Simulation summary

Q: What does LAK give for Pt5SnP (P4/mmm) (DFT-r2SCAN optimised crystal structure) (remark: the lattice has imaginary phonons at 295 K in one or more functionals)?
A: The ballistic-limit conductance per cross-sectional area, current crossing the (001) plane is 0.523 ×10¹⁵ S/m², the ballistic-limit conductance per cross-sectional area, current crossing the (100) plane is 0.375 ×10¹⁵ S/m², the ballistic-limit conductance per cross-sectional area, current crossing the (110) plane is 0.415 ×10¹⁵ S/m², the ballistic-limit conductance per cross-sectional area, current crossing the (101) plane is 0.442 ×10¹⁵ S/m² and the ballistic-limit conductance per cross-sectional area, current crossing the (111) plane is 0.438 ×10¹⁵ S/m².

Q: What does r²SCAN + SOC give for MgAlSi (Pnma) (remark: not checked against measurements)?
A: The ballistic-limit conductance per cross-sectional area, current crossing the (111) plane is 0.565 ×10¹⁵ S/m² and the ⟨G/A⟩ in the ballistic limit, averaged over all plane normals is 0.506 ×10¹⁵ S/m².

Q: What does r²SCAN + SOC give for trigonal BaSi2 (P-3m1) (DFT-r2SCAN optimised crystal structure)?
A: The ballistic-limit conductance per cross-sectional area, current crossing the (0001) plane is 0.244 ×10¹⁵ S/m², the ballistic-limit conductance per cross-sectional area, current crossing the (10-10) plane is 0.281 ×10¹⁵ S/m², the ballistic-limit conductance per cross-sectional area, current crossing the (11-20) plane is 0.282 ×10¹⁵ S/m² and the ballistic-limit conductance per cross-sectional area, current crossing the (10-11) plane is 0.265 ×10¹⁵ S/m².

Task: estimate the LAK result for Bi3Se4 (R-3m) (DFT-r2SCAN optimised crystal structure) (remark: without dispersion, so weakly bound layers or chains may lie too far apart).
Answer: ballistic-limit conductance per cross-sectional area, current crossing the (0001) plane 0.112 ×10¹⁵ S/m², ballistic-limit conductance per cross-sectional area, current crossing the (10-10) plane 0.270 ×10¹⁵ S/m², ballistic-limit conductance per cross-sectional area, current crossing the (11-20) plane 0.280 ×10¹⁵ S/m² and ballistic-limit conductance per cross-sectional area, current crossing the (10-11) plane 0.268 ×10¹⁵ S/m²

Q: What does LAK give for BaPtAs2 (Cmcm) (after r2SCAN structural relaxation, unit cell with c < a < b)?
A: The ballistic-limit conductance per cross-sectional area, current crossing the (111) plane is 0.390 ×10¹⁵ S/m².

Q: What does r²SCAN give for Ba3Sn5 (Cmcm) (at the r2SCAN equilibrium geometry, lattice constants ordered b < a < c)?
A: The ballistic-limit conductance per cross-sectional area, current crossing the (111) plane is 0.185 ×10¹⁵ S/m².

Q: What does HSE give for LuPt (Pnma) (crystal structure from r²SCAN, cell edges b, c, a in order of increasing length)?
A: The ballistic-limit conductance per cross-sectional area, current crossing the (001) plane is 0.401 ×10¹⁵ S/m², the ballistic-limit conductance per cross-sectional area, current crossing the (100) plane is 0.499 ×10¹⁵ S/m², the ballistic-limit conductance per cross-sectional area, current crossing the (010) plane is 0.592 ×10¹⁵ S/m², the ballistic-limit conductance per cross-sectional area, current crossing the (110) plane is 0.569 ×10¹⁵ S/m², the ballistic-limit conductance per cross-sectional area, current crossing the (101) plane is 0.431 ×10¹⁵ S/m² and the ballistic-limit conductance per cross-sectional area, current crossing the (011) plane is 0.507 ×10¹⁵ S/m².

Q: What does r²SCAN give for BaCd11 (I41/amd) (r2SCAN structure)?
A: The ballistic-limit conductance per cross-sectional area, current crossing the (001) plane is 0.217 ×10¹⁵ S/m², the ballistic-limit conductance per cross-sectional area, current crossing the (100) plane is 0.259 ×10¹⁵ S/m², the ballistic-limit conductance per cross-sectional area, current crossing the (110) plane is 0.252 ×10¹⁵ S/m², the ballistic-limit conductance per cross-sectional area, current crossing the (101) plane is 0.239 ×10¹⁵ S/m² and the ballistic-limit conductance per cross-sectional area, current crossing the (111) plane is 0.248 ×10¹⁵ S/m².

Task: estimate the LAK result for hcp Mg (P63/mmc) (r2SCAN structure).
Answer: ballistic-limit conductance per cross-sectional area, current crossing the (0001) plane 0.681 ×10¹⁵ S/m², ballistic-limit conductance per cross-sectional area, current crossing the (10-10) plane 0.639 ×10¹⁵ S/m², ballistic-limit conductance per cross-sectional area, current crossing the (11-20) plane 0.651 ×10¹⁵ S/m² and ballistic-limit conductance per cross-sectional area, current crossing the (10-11) plane 0.667 ×10¹⁵ S/m²

Q: What does HSE give for Cu3Ti-type Cu3Sn (DFT-r2SCAN optimised structure, a0 < c0 < b0)?
A: The ballistic-limit conductance per cross-sectional area, current crossing the (001) plane is 0.713 ×10¹⁵ S/m², the ballistic-limit conductance per cross-sectional area, current crossing the (100) plane is 0.734 ×10¹⁵ S/m², the ballistic-limit conductance per cross-sectional area, current crossing the (010) plane is 0.776 ×10¹⁵ S/m², the ballistic-limit conductance per cross-sectional area, current crossing the (110) plane is 0.778 ×10¹⁵ S/m², the ballistic-limit conductance per cross-sectional area, current crossing the (101) plane is 0.765 ×10¹⁵ S/m² and the ballistic-limit conductance per cross-sectional area, current crossing the (011) plane is 0.738 ×10¹⁵ S/m².

Task: estimate the HSE result for I (Immm) (r2SCAN-optimized geometry with lattice parameters a < b < c) (remark: without dispersion, so weakly bound layers or chains may lie too far apart; the lattice has imaginary phonons at 295 K in one or more functionals).
Answer: ballistic-limit conductance per cross-sectional area, current crossing the (001) plane 0.0245 ×10¹⁵ S/m², ballistic-limit conductance per cross-sectional area, current crossing the (100) plane 0.714 ×10¹⁵ S/m², ballistic-limit conductance per cross-sectional area, current crossing the (010) plane 0.298 ×10¹⁵ S/m², ballistic-limit conductance per cross-sectional area, current crossing the (110) plane 0.627 ×10¹⁵ S/m², ballistic-limit conductance per cross-sectional area, current crossing the (101) plane 0.666 ×10¹⁵ S/m² and ballistic-limit conductance per cross-sectional area, current crossing the (011) plane 0.267 ×10¹⁵ S/m²

Q: What does r²SCAN give for h-Al2Ti (cell chosen so that a < b) (remark: not checked against measurements)?
A: The ballistic-limit conductance per cross-sectional area, current crossing the (111) plane is 0.418 ×10¹⁵ S/m² and the ⟨G/A⟩ in the ballistic limit, averaged over all plane normals is 0.400 ×10¹⁵ S/m².

Q: What does HSE give for Li2MgIn (Fm-3m) (remark: not checked against measurements)?
A: The ballistic-limit conductance per cross-sectional area, current crossing the (001) plane is 0.621 ×10¹⁵ S/m², the ballistic-limit conductance per cross-sectional area, current crossing the (110) plane is 0.644 ×10¹⁵ S/m², the ballistic-limit conductance per cross-sectional area, current crossing the (111) plane is 0.668 ×10¹⁵ S/m² and the ⟨G/A⟩ in the ballistic limit, averaged over all plane normals is 0.647 ×10¹⁵ S/m².

Q: What does r²SCAN + SOC give for LaCuSb2 (P4/nmm) (r2SCAN structure) (remark: without dispersion, so weakly bound layers or chains may lie too far apart)?
A: The ballistic-limit conductance per cross-sectional area, current crossing the (001) plane is 0.0959 ×10¹⁵ S/m², the ballistic-limit conductance per cross-sectional area, current crossing the (100) plane is 0.427 ×10¹⁵ S/m², the ballistic-limit conductance per cross-sectional area, current crossing the (110) plane is 0.367 ×10¹⁵ S/m², the ballistic-limit conductance per cross-sectional area, current crossing the (101) plane is 0.397 ×10¹⁵ S/m² and the ballistic-limit conductance per cross-sectional area, current crossing the (111) plane is 0.354 ×10¹⁵ S/m².

Task: estimate the LAK result for YMgAl (P-62m) (r2SCAN structure).
Answer: ballistic-limit conductance per cross-sectional area, current crossing the (0001) plane 0.145 ×10¹⁵ S/m², ballistic-limit conductance per cross-sectional area, current crossing the (10-10) plane 0.0748 ×10¹⁵ S/m², ballistic-limit conductance per cross-sectional area, current crossing the (11-20) plane 0.0718 ×10¹⁵ S/m² and ballistic-limit conductance per cross-sectional area, current crossing the (10-11) plane 0.129 ×10¹⁵ S/m²

Task: estimate the r²SCAN result for LaCoSi3 (I4mm) (DFT-r2SCAN optimised crystal structure).
Answer: ballistic-limit conductance per cross-sectional area, current crossing the (001) plane 0.373 ×10¹⁵ S/m², ballistic-limit conductance per cross-sectional area, current crossing the (100) plane 0.417 ×10¹⁵ S/m², ballistic-limit conductance per cross-sectional area, current crossing the (110) plane 0.431 ×10¹⁵ S/m², ballistic-limit conductance per cross-sectional area, current crossing the (101) plane 0.425 ×10¹⁵ S/m² and ballistic-limit conductance per cross-sectional area, current crossing the (111) plane 0.429 ×10¹⁵ S/m²

Q: What does r²SCAN + SOC give for LaAlGe (I41md) (DFT-r2SCAN optimised crystal structure)?
A: The ballistic-limit conductance per cross-sectional area, current crossing the (001) plane is 0.0511 ×10¹⁵ S/m², the ballistic-limit conductance per cross-sectional area, current crossing the (100) plane is 0.0648 ×10¹⁵ S/m², the ballistic-limit conductance per cross-sectional area, current crossing the (110) plane is 0.0692 ×10¹⁵ S/m², the ballistic-limit conductance per cross-sectional area, current crossing the (101) plane is 0.0647 ×10¹⁵ S/m² and the ballistic-limit conductance per cross-sectional area, current crossing the (111) plane is 0.0691 ×10¹⁵ S/m².

Q: What does r²SCAN + SOC give for AuCd-type MoPt (at the r2SCAN equilibrium geometry, lattice constants ordered b < a < c)?
A: The ballistic-limit conductance per cross-sectional area, current crossing the (111) plane is 0.822 ×10¹⁵ S/m².

Task: estimate the r²SCAN result for La7Ir3 (P63mc) (DFT-r2SCAN optimised crystal structure).
Answer: ballistic-limit conductance per cross-sectional area, current crossing the (0001) plane 0.312 ×10¹⁵ S/m², ballistic-limit conductance per cross-sectional area, current crossing the (10-10) plane 0.232 ×10¹⁵ S/m², ballistic-limit conductance per cross-sectional area, current crossing the (11-20) plane 0.233 ×10¹⁵ S/m² and ballistic-limit conductance per cross-sectional area, current crossing the (10-11) plane 0.296 ×10¹⁵ S/m²

Q: What does LAK give for Zr3Te (I-4) (DFT-r2SCAN optimised crystal structure)?
A: The ballistic-limit conductance per cross-sectional area, current crossing the (001) plane is 0.135 ×10¹⁵ S/m², the ballistic-limit conductance per cross-sectional area, current crossing the (100) plane is 0.179 ×10¹⁵ S/m², the ballistic-limit conductance per cross-sectional area, current crossing the (110) plane is 0.182 ×10¹⁵ S/m², the ballistic-limit conductance per cross-sectional area, current crossing the (101) plane is 0.149 ×10¹⁵ S/m² and the ballistic-limit conductance per cross-sectional area, current crossing the (111) plane is 0.158 ×10¹⁵ S/m².

Task: estimate the r²SCAN result for Al2CuMg (Cmcm) (r2SCAN structure, axes a < c < b).
Answer: ballistic-limit conductance per cross-sectional area, current crossing the (111) plane 0.652 ×10¹⁵ S/m²

Q: What does HSE give for Zr5Sn3C (P63/mcm) (r2SCAN structure)?
A: The ballistic-limit conductance per cross-sectional area, current crossing the (0001) plane is 0.418 ×10¹⁵ S/m², the ballistic-limit conductance per cross-sectional area, current crossing the (10-10) plane is 0.250 ×10¹⁵ S/m², the ballistic-limit conductance per cross-sectional area, current crossing the (11-20) plane is 0.252 ×10¹⁵ S/m² and the ballistic-limit conductance per cross-sectional area, current crossing the (10-11) plane is 0.378 ×10¹⁵ S/m².

Task: estimate the r²SCAN + SOC result for CaPdPb (Pnma) (at the r2SCAN equilibrium geometry, lattice constants ordered b < a < c).
Answer: ballistic-limit conductance per cross-sectional area, current crossing the (111) plane 0.353 ×10¹⁵ S/m²

Q: What does GGA-PBEsol give for LaCuGe2 (Cmcm) (after r2SCAN structural relaxation, unit cell with c < a < b)?
A: The ballistic-limit conductance per cross-sectional area, current crossing the (111) plane is 0.307 ×10¹⁵ S/m².